Simulation summary

r2SCAN+rVV10 run on Hg(CF3SO3)2·2H2O (P-1, no. 2) finished: formation enthalpy = -1.35 eV/atom